DFT results

Q: What does LDA give for a neutral nickel vacancy defect in NiCo2Si6 [C2/m] (36-atom host supercell, chemical potentials taken from the elemental phases) (remark: doubtful: it includes the strain energy of another functional's geometry)?
A: The E_f is 2.54 eV.

Q: What does MACE-MPA-0 (machine-learned potential) give for a neutral gallium vacancy defect (site 2 of 8) in Ga8TeSe7 [P3m1] (48-atom host supercell, chemical potentials taken from the elemental phases) (remark: doubtful: it includes the strain energy of another functional's geometry)?
A: The E_f is 2.05 eV.